cubic AuZnGe (space group F-43m)
functional: HSE06 hybrid DFT
calculated band gap: 0.00 eV

tetragonal LaAg2Sn2 (space group I4/mmm)
functional: HSE12
calculated band gap: 0.00 eV